DFT results

Task: estimate the DFT (PBEsol) result for BaSi4O9 (space group C2, monoclinic).
Answer: formation energy from the elements -2.90 eV per atom

Q: What does hybrid DFT (HSE06) give for BaSrPBr (space group R3m)?
A: The CBM effective mass is 0.61 m_e.

Q: What does DFT (PBEsol) give for Sc2ZrTiAg8 (space group I4/mmm)?
A: The volume is 17.7 Å^3/atom.

Task: estimate the r2SCAN+rVV10 result for SnCdTe2 (space group P3m1).
Answer: formation energy from the elements -0.22 eV per atom

Task: estimate the hybrid DFT (HSE06) result for InLiP (space group P-3m1, trigonal).
Answer: computed energy gap 1.00 eV

Task: estimate the hybrid DFT (HSE06) result for Cd2Li2PSb (space group R3m, rhombohedral).
Answer: computed energy gap 0.38 eV

Q: What does r2SCAN+D3(BJ) give for GaBiSb2S6 (space group R3m, rhombohedral) (remark: without LO-TO splitting)?
A: The highest phonon wavenumber at q = 0 (without LO–TO splitting) is 301 cm⁻¹.

Q: What does hybrid DFT (HSE06) give for PdPtHfSc (space group F-43m, cubic) (remark: doubtful: it includes the strain energy of another functional's geometry)?
A: The formation energy from the elements is -1.08 eV per atom.

Task: estimate the DFT (PBEsol) result for Cs2SbOF5 (space group I4mm, tetragonal).
Answer: CBM effective mass 0.81 m_e

Task: estimate the hybrid DFT (HSE06) result for TaMo2TiSi4 (space group Pmm2, orthorhombic) (+3% uniaxial strain along [010]).
Answer: density of states N(E) averaged over approximately EF ± 0.2 eV 0.310 states/eV per atom, energy relative to the unstrained structure 11.21 meV atom⁻¹ and uniaxial tensile stress (negative in compression) 8.479 GPa

Q: What does MACE-MPA-0 (machine-learned potential) give for ThAgLiCs2O4 (space group Cm, monoclinic) (remark: without LO-TO splitting)?
A: The highest phonon wavenumber at q = 0 (without LO–TO splitting) is 552 cm⁻¹.

Task: estimate the DFT (PBEsol) result for ThLi2GeS4 (space group P2/m, monoclinic).
Answer: average electronic part of the relative permittivity 8.105 and static refractive index n(0) averaged over directions 2.847

Task: estimate the DFT-LDA result for BiO2 (space group C2/c) (-2.4% uniaxial strain along [100]) (remark: without LO-TO splitting).
Answer: highest phonon wavenumber at q = 0 (without LO–TO splitting) 651 cm⁻¹

Q: What does DFT (r2SCAN) give for ZnCdMg2S4 (space group Cm, monoclinic)?
A: The density is 3.265 g/cm³, the average nearest-neighbor distance is 2.406 Å, the cell length a is 14.73 Å, the unit cell dimension b is 3.996 Å, the lattice parameter c is 6.923 Å and the β (conventional cell) is 117.7 deg.

Q: What does SevenNet-l3i5 (machine-learned potential) give for Pd2K4S3O3 (space group Cm, monoclinic)?
A: The polycrystalline shear wave velocity is 2.059 km/s and the Debye temperature from elastic wave velocities is 252.8 K.

Task: estimate the DFT (PBEsol) result for In3PSb2 (space group P3m1).
Answer: formation energy from the elements -0.07 eV per atom

Task: estimate the DFT (PBEsol) result for Al2GaIn2As5 (space group I-4m2, tetragonal).
Answer: elastic stiffness coefficient c13 49.25 GPa, elastic stiffness coefficient c33 94.23 GPa, elastic stiffness coefficient c44 43.87 GPa, νH 0.276, Vickers hardness (empirical model) 5.118 GPa and longitudinal acoustic velocity (polycrystalline average) 4.744 km/s

Task: estimate the MACE-MPA-0 (machine-learned potential) result for GaIr2Zr (space group I4/mmm, tetragonal) (remark: without LO-TO splitting).
Answer: highest phonon wavenumber at q = 0 (without LO–TO splitting) 210 cm⁻¹

Q: What does DFT (r2SCAN) give for GaCu2SbSe4 (space group I-42m, tetragonal)?
A: The formation energy from the elements is -0.31 eV per atom.

Q: What does DFT (PBEsol) give for Sr4S3Se (space group Pm-3m)?
A: The elastic stiffness coefficient c44 is 24.85 GPa, the νH is 0.233, the longitudinal acoustic velocity (polycrystalline average) is 4.889 km/s, the polycrystalline shear wave velocity is 2.884 km/s and the Debye temperature from elastic wave velocities is 315.6 K.

Q: What does DFT (PBEsol) give for Y2La3Mg (space group P4/mmm, tetragonal)?
A: The cell length a is 3.648 Å, the lattice parameter c is 14.39 Å, the density is 5.367 g/cm³ and the average nearest-neighbor distance is 3.484 Å.

Q: What does PET-MAD-S 1.6 (machine-learned potential) give for In2Ga3P4Sb (space group R3m) (-0.8% biaxial strain in the (0001) plane)?
A: The volume is 23.8 Å^3/atom.

Q: What does SevenNet-0+D3(BJ) (machine-learned potential) give for PdHfGe (space group F-43m, cubic) (remark: without LO-TO splitting)?
A: The highest phonon wavenumber at q = 0 (without LO–TO splitting) is 180 cm⁻¹.

Task: estimate the PBEsol+SOC result for ordered Hf0.5Ti0.5Al3 (space group P4/mmm, tetragonal).
Answer: density of states N(E) averaged over approximately EF ± 0.2 eV 0.555 states/eV per atom

Q: What does DFT (r2SCAN) give for MnFe2ZnN (space group P4/mmm) (-1% biaxial strain in the (110) plane)?
A: The ε⊥ (normal to the (110) plane) is 0.794 %.

Q: What does MS0 give for Al3Ru4Mo (space group P4/mmm, tetragonal)?
A: The formation energy from the elements is -0.68 eV per atom.

Q: What does DFT (PBEsol) give for BaSrLa4Cd2O10 (space group I422) (remark: without LO-TO splitting)?
A: The highest phonon wavenumber at q = 0 (without LO–TO splitting) is 627 cm⁻¹.

Task: estimate the PET-OMat-S (machine-learned potential) result for ordered CdSe0.5Te0.5 (space group I-42d, tetragonal) (remark: without LO-TO splitting).
Answer: highest phonon wavenumber at q = 0 (without LO–TO splitting) 167 cm⁻¹

Task: estimate the hybrid DFT (HSE06) result for Ca2AsN3 (space group Cmc2_1, orthorhombic).
Answer: computed energy gap 3.93 eV

Task: estimate the DFT (PBEsol) result for Al5P2As2Sb (space group Imm2, orthorhombic) (at 4 GPa).
Answer: volume 21.9 Å^3/atom

Task: estimate the hybrid DFT (HSE06) result for Sr2Sb2O2S3 (space group C2/m, monoclinic).
Answer: density 4.588 g/cm³, average nearest-neighbor distance 2.317 Å, cell length a 13.02 Å, unit cell dimension b 3.895 Å, lattice parameter c 9.518 Å and β (conventional cell) 124.9 deg

Q: What does hybrid DFT (HSE06) give for In2AsN (space group P4/mmm, tetragonal) (at 4 GPa)?
A: The volume is 17.3 Å^3/atom.